{"compound": "Ir3Sc2Si", "space_group": "P63/mmc", "method": "r2SCAN", "resistivity times mean free path along worst axis [×10⁻¹⁶ Ω m²]": 26.2}
{"compound": "AgNaS3Zr", "space_group": "P21/m", "method": "r2SCAN", "electron mass (along b) [m_e]": 0.62, "electron mass (along c) [m_e]": 3.4}